Simulation summary

| Compound | Space group | System | Theory | Remark | Work function Φ [eV] |
|---|---|---|---|---|---|
| Au₅Al(101̄0) slab | No. 189 | 4.3 Å slab | HSE06 | doubtful: the k-mesh, or the interpolation on it, may be too coarse | 4.9 |
| Ta₂S | - | 2D form | PBEsol | - | 3.9 |
| V₅Mo₂ | - | (100)-cut slab, parent-cubic {332} orientation, with a thickness of about 9 Å | LDA | - | 4.1 |
| Co₂Ni | - | (001)-cut slab, roughly 10 Å in thickness, a {100} face of the cubic parent, outermost cobalt substituted with iron | r²SCAN | - | 4.6 |
| hexagonal Laves phase SmOs₂(101̄0) slab | - | 13.7 Å slab | PBEsol | - | 2.8 |
| InTeS₂(101̄0) slab | No. 166 | 5.4 Å slab | HSE06 | - | 5.3 |
| Ni₄S(001) slab | No. 114 | 7.5 Å slab | MS1 | - | 4.4 |
| CrRh₅(101̄0) slab | No. 189 | 16.0 Å slab | optB88-vdW | - | 4.5 |
| Ca₂ScPd₃(101) slab | No. 123 | 9.6 Å slab | r²SCAN | - | 3.3 |
| half-Heusler MgPdSb(110) slab | - | 19.9 Å slab | vdW-DF2 | - | 4.3 |
| TaNiB | Cmcm | (001) surface, 7.6 Å film | PBEsol | - | 4.5 |
| Mg₂YPd₄Al(101̄0) slab | No. 166 | 3.9 Å slab | HSE06 | - | 3.4 |
| Y₅RhAu₄(101) slab | No. 123 | 10.3 Å slab | SOGGA | - | 3.6 |
| Pt₅Cu₄(100) slab | No. 139 | 8.1 Å slab | HSE06 | - | 5.0 |
| Nb₄WSi₃(101) slab | No. 140 | 4.5 Å slab | r²SCAN | - | 4.2 |
| SrScP | - | (100)-cut slab, ~10 Å thick, indexed on the ordered crystal's axes, outermost Sc replaced by Y | HSE12s+SOC | - | 2.8 |
| WMoSiGe₃(010) slab | No. 8 | 4.9 Å slab | HSE06 | - | 4.8 |
| Mn₄Co₃Ni(100) slab | No. 139 | 8.0 Å slab | HSE12 | - | 4.1 |
| Hf₂TaS₅Te | No. 8 | 2D form, 2L | MS-PBEl | doubtful | 4.8 |
| AuCu(001) slab | No. 141 | 12.0 Å slab | r²SCAN+D3(BJ)-ATM | - | 4.8 |
| Sn3TeSe3 | P21/m | (100) surface, 8.8 Å film | LDA | - | 5.1 |
| ScZnIn₂(001) slab | No. 63 | 5.0 Å slab | r²SCAN+rVV10 | - | 3.9 |
| V₅Ru₆Zn(010) slab | No. 65 | 18.9 Å slab | r²SCAN+SOC | - | 4.9 |
| Ti5In6 | Immm | (001) surface, 19.8 Å film | PBEsol | - | 4.0 |
| FePt2Zn | P4/mmm | (110) surface, 5.9 Å film | HSE06 | doubtful | 4.8 |
| TaNb₂ | - | (001)-cut slab, around 10 angstroms thick, outermost niobium swapped out for nickel | SCAN+rVV10 | doubtful: the cell isn't fully relaxed | 4.8 |
| MgAuZn₂(100) slab | No. 119 | 12.2 Å slab | PBEsol | - | 4.2 |
| FeAu₄ | - | (101)-cut slab, parent-cubic {551} orientation, with a thickness of about 8 Å | rMS-RPBEl | - | 4.9 |
| TiCoGa₂(001) slab | No. 63 | 9.2 Å slab | LDA | - | 4.4 |
| La₃P₂S(112̄0) slab | No. 164 | 10.5 Å slab | optB86b-vdW | - | 3.0 |
| V₄N₂PAs(112̄0) slab | No. 187 | 4.5 Å slab | r²SCAN+SOC | - | 4.5 |
| V₄SbSe₈(001) slab | No. 216 | 10.2 Å slab | HSE06 | doubtful | 5.4 |